Computed values

[r²SCAN] bcc Mo(110) / Al-terminated θ-CuAl2(110) junction, bottom-to-top order, 15:5 surface-cell match, maximum strain 2.8%, 2° twist between close-packed rows of successive crystals (remark: this method missed its lab check; an idealized interface): adhesion work of CuAl2 atop Mo = 3.13 J/m^2
[GGA-PBEsol] the hcp Ru(0001) / bcc Mo(110) junction, listed from the bottom up, matched at 12:11 surface cells, strained by up to 2%, each crystal's close-packed rows turned from the last one's by 14° (remark: the same calculation in r2SCAN missed its lab check; an idealized interface): Wad (Mo on Ru) = 5.25 J/m^2